Calculated properties

Calculations on randomly distributed Ni vacancies in cubic Ni3Al in Pm-3m (16% of Ni sites or 12.0 defects per 100 total sites, initial magnetic moments parallel, no phonons, isotropic average) with PBEsol + Kubo-Greenwood (remark: spin-orbit coupling, which is left out, would probably raise it; any ferromagnetism of this host is weak, and may not be real; a cell changed shape, which a film might not allow) yield a spin-up residual resistivity (spin parallel to the initial moments) of 130 μΩ-cm and a spin-down residual resistivity (spin antiparallel to the initial moments) of 140 μΩ-cm.
With LDA + Kubo-Greenwood on PBEsol geometries, we obtain for random substitution of aluminum by cobalt in cubic Al in Fm-3m (12.0 per 100 host sites, ferromagnetic initial configuration, static lattice, directionally averaged) a spin-up residual resistivity (spin parallel to the initial moments) of 82 μΩ-cm and a spin-down residual resistivity (spin antiparallel to the initial moments) of 82 μΩ-cm.
Calculations on random substitution of aluminum by tantalum in cubic NiAl in Pm-3m (6% of Al sites or 2.8 defects per 100 total sites, initial magnetic moments parallel, no phonons, isotropic average) with LDA + Kubo-Greenwood on PBEsol geometries yield a spin-up residual resistivity (spin parallel to the initial moments) of 63 μΩ-cm and a spin-down residual resistivity (spin antiparallel to the initial moments) of 63 μΩ-cm.